Crystal & Space group & Method & Remark & Result \\
\hline
SnZnO₂ & P4/nmm, no. 129 & rev-vdW-DF2 & without LO-TO splitting & highest zone-center phonon frequency 561 cm-1 \\
Sn2CGe & P3m1 & LDA+SOC & doubtful: it includes the strain energy of another functional's geometry & formation energy 0.70 eV/atom \\